DFT results

crystal & case & functional & remark & result \\
\hline
anatase TiO2 with 1 Al for Ti and 1 V for Ti in 16 formula units & lowest arrangement found, stress-free, space group Pm, the ideal anatase cell's axes a ≤ b & DFT (PBEsol) & the same calculation in PBEsol on the r2SCAN+rVV10 structure missed its lab check & electronic contribution to the permittivity along a 6.76; b-axis optical permittivity 6.68; optical dielectric constant along the c axis 6.28 \\
α-cristobalite SiO2(101) with 4.9 single silanols per nm² & reaction O-H* + SiMe3(NHSiMe3) + MeNH2 → O-SiMe3* + SiMe3(NH2) + MeNH2 (first ligand exchange), 1.63 nm² cell & rev-vdW-DF2//r2SCAN+rVV10 & r2SCAN+rVV10 missed its lab check on barriers; a higher saddle may lie on the way; a lower path may exist; the saddle covers only a later part of the step; the saddle covers only part of the step & reverse barrier from an intermediate 0.06 eV \\
GaN & manganese substitutional on gallium next to interstitial nitrogen, charge +1, spin 2, about Cs symmetry, nucleus: N with 1 N at 1.27 Å, 1 Mn at 1.83 Å and 1 Ga at 1.89 Å, part of the defect, 1.83 Å from the atom with the most spin & HSE06 hybrid DFT & a state with opposed spins is lower; not HSE06's ground state & smallest-magnitude principal value of the ¹⁴N hyperfine tensor -0.58 MHz; ¹⁴N HFC principal value A$_{ii}$ (second largest in magnitude) -3.78 MHz; ¹⁴N hyperfine A-tensor eigenvalue with the largest absolute value 16.6 MHz; core-polarization correction to the ¹⁴N Fermi-contact hyperfine coupling -4.26 MHz \\
clean ZrN(100) surface & ordered monolayer of the carboxylic acid C5H10O2 (R-COOH → RCOO* + ½ H2, R = butyl) & BEEF-vdW on rev-vdW-DF2 geometries & this kind of calculation missed its lab check & surface coverage that minimizes the energy per molecule (out of 3.18, 3.82 and 4.77) 3.82 molecules/nm² \\